| formula | symmetry | system | theory | remark | result | measured |
|---|---|---|---|---|---|---|
| MoN₂W | P6₃/mmc, No. 194 | neutral point defect V_W, 32-atom host supercell, chemical potentials taken from the elemental phases | PW91 | doubtful: it includes the strain energy of another functional's geometry | defect formation energy 0.18 eV | - |
| AsGaInP (112̄0) | P3m1, No. 156 | film 6.1 angstroms in thickness | GGA-PBEsol | - | surface energy 0.55 J m⁻² | - |
| Hf₃O₈Zr | I4̄2m, No. 121 | neutral point defect V_O (next to 1 Hf and 1 Zr), 24-atom supercell | GGA-PBE | - | computed largest energy gap near the Fermi level 2.434 eV; computed HOMO-LUMO gap 0.999 eV | - |
| S₃Se₄Ta₂TeW₂ | P3m1, No. 156 | - | rVV10 | - | mean density of states in a window of roughly ±0.4 eV centred on EF 0.428 states/eV per atom; energy relative to the composition-weighted average of W₂Ta₂S₃Se₅ and W₂Ta₂S₃Te₅ in their P3m1 forms 9.801 meV per atom | - |
| Ge₆PbSi₄Sn (010) | Cm, No. 8 | film 18.3 angstroms in thickness | GGA-PBEsol | - | ⟨dNN⟩ 2.452 angstrom; geometric slab thickness excluding atomic radii 17.59 angstrom; smallest interatomic separation 2.379 angstrom | - |
| MoSSe | P63mc | sheet, 1 layer | PBE+D3(BJ) | - | energy of cleavage 0.56 J m⁻² | - |
| GeSiZr | F222, No. 22 | - | r²SCAN | doubtful: it includes the strain energy of another functional's geometry | E_f -0.51 eV per atom | - |
| RuSiV (110) | F4̄3m, No. 216 | film 6.0 angstroms in thickness | GGA-PBE | - | mean density of states in a window of roughly ±0.2 eV centred on EF 1.293 states/eV per atom | - |
| Ru2Al3 | I4/mmm | - | r²SCAN | - | mean density of states in a window of roughly ±0.4 eV centred on EF 0.278 states/eV per atom | - |
| zinc-blende ZnS | F-43m | (110) surface, 5.8 Å film | GGA-PBE | - | surface energy 0.45 J m⁻² | - |
| bct indium (001) | - | film 11.3 angstroms in thickness | LDA | - | vacuum work function 4.22 eV | In (I4/mmm): work function 4.2 eV (clean surface in vacuum) |
| Mo₃S₈W | Pmm2, No. 25 | neutral point defect S_Mo (site 3 of 3), 24-atom host supercell, chemical potentials taken from the elemental phases | GGA-PBEsol | doubtful: it includes the strain energy of another functional's geometry | defect formation energy 5.98 eV | - |